formula & space group & theory & result \\
\hline
RbCa2NpBr8 & P2/m & r2SCAN+U & E$_{hull}$ 64 meV/atom; mass per unit volume 3.94 g/cc \\
Y2RhGa6 & P-3m1 & r²SCAN & plasma frequency 4.12 eV; √⟨v_F²⟩ 4.36 ×10⁵ m/s; electrical resistivity times electron MFP 13.7 ×10⁻¹⁶ Ω m²; smallest principal plasma frequency 3.98 eV; Drude plasma energy (maximum over directions) 4.39 eV; resistivity × MFP along the best axis 12.2 ×10⁻¹⁶ Ω m² \\